Calculated properties

formula, symmetry, functional, result
pyrochlore Y2Ge2O7, Fd-3m, DFT (r2SCAN), "density-of-states mass of the electrons 0.34 mₑ; density-of-states mass of the holes 11.00 mₑ; electrons' least distance to the next band, among the states near their edge 1.41 eV; electron mass in the lightest direction 0.35 mₑ; electron mass in the heaviest direction 0.35 mₑ; distance from the electrons' edge to the other spin's 0.00 eV"
LiAlS2, I-42d, DFT (r2SCAN), "density-of-states mass of the electrons 0.43 mₑ; density-of-states mass of the holes 2.42 mₑ; electrons' least distance to the next band, among the states near their edge 0.83 eV; electron mass in the lightest direction 0.41 mₑ; electron mass in the heaviest direction 0.50 mₑ; distance from the electrons' edge to the other spin's 0.00 eV"
Be3Ga4AlSi3BN12, Pc, "a calculation of effective masses (r2SCAN on HSE06's structure, without spin-orbit coupling)", "density-of-states mass of the electrons 0.40 mₑ; density-of-states mass of the holes 2.05 mₑ; mean hole mass 1.64 mₑ; electrons' least distance to the next band, among the states near their edge 0.44 eV; electron mass in the lightest direction 0.39 mₑ; electron mass in the heaviest direction 0.43 mₑ"
LaBiAl2O6, Cmc21, DFT (r2SCAN), "density-of-states mass of the electrons 1.98 mₑ; density-of-states mass of the holes 2.75 mₑ; electrons' least distance to the next band, among the states near their edge 0.00 eV; electron mass in the lightest direction 1.08 mₑ; electron mass in the heaviest direction 1.27 mₑ; distance from the electrons' edge to the other spin's 0.00 eV"
GaS, P42/m, "r2SCAN+rVV10, without spin-orbit coupling, at 300 K", density-of-states mass of the electrons 1.98 mₑ; density-of-states mass of the holes 5.74 mₑ
SrPr2Sc2O7, P21, r2SCAN+rVV10, "density-of-states mass of the electrons 3.11 mₑ; density-of-states mass of the holes 7.41 mₑ; electrons' least distance to the next band, among the states near their edge 0.27 eV; electron mass in the lightest direction 0.95 mₑ; electron mass in the heaviest direction 11.97 mₑ; distance from the electrons' edge to the other spin's 0.00 eV"
AgGaSi3H2Br3, P-1, "r2SCAN, without spin-orbit coupling, at 300 K", density-of-states mass of the electrons 0.39 mₑ; density-of-states mass of the holes 1.53 mₑ
Cs2Ge2Se5, I-42m, "r2SCAN+rVV10, without spin-orbit coupling, at 300 K", density-of-states mass of the electrons 0.84 mₑ; density-of-states mass of the holes 1.49 mₑ
SrZnO2, Pnma, "r2SCAN, without spin-orbit coupling, at 300 K", density-of-states mass of the electrons 0.34 mₑ; density-of-states mass of the holes 6.96 mₑ
SrGa4O7, C2/c, "a calculation of effective masses (r2SCAN on HSE06's structure, without spin-orbit coupling)", "density-of-states mass of the electrons 0.37 mₑ; density-of-states mass of the holes 6.82 mₑ; mean hole mass 2.80 mₑ; electrons' least distance to the next band, among the states near their edge 2.65 eV; electron mass in the lightest direction 0.36 mₑ; electron mass in the heaviest direction 0.39 mₑ"
Ag2BeSiSe2S2, Pc, "r2SCAN+rVV10, without spin-orbit coupling, at 300 K", density-of-states mass of the electrons 0.23 mₑ; density-of-states mass of the holes 1.30 mₑ
Mg4MnO5, I4/m, r2SCAN+rVV10, "density-of-states mass of the electrons 0.36 mₑ; density-of-states mass of the holes 13.04 mₑ; electrons' least distance to the next band, among the states near their edge 0.64 eV; electron mass in the lightest direction 0.36 mₑ; electron mass in the heaviest direction 0.37 mₑ; distance from the electrons' edge to the other spin's 0.00 eV"